First-principles data

At the r2SCANh level, wurtzite zinc monoselenide (P63mc) shows an energy of formation of -0.90 eV/atom. In experiments on ZnSe (F-43m), the formation enthalpy is -163.2 kJ/mol (298 K).
According to r2SCAN+rVV10, Pt3In2Bi (Cmcm) has a net moment of 0.00 μB/atom.
According to DFT-HSE06, HfTeO5 (Cc) has a calculated least direct gap of 3.10 eV.
According to G0W0 with spin-orbit coupling, Sb2AsS2 (C2/m) has a calculated band gap of 0.62 eV.